Calculated properties

At the r²SCAN+rVV10 level, Sc2CBr2 (space group R-3m) shows an interlayer sliding barrier of 0.96 meV Å⁻². At the r²SCAN+D4 level, gamma-GeSe (space group P63mc) shows an interlayer sliding barrier of 1.19 meV Å⁻² and an interlayer sliding barrier (at the harder gap if there are two) of 24.05 meV Å⁻².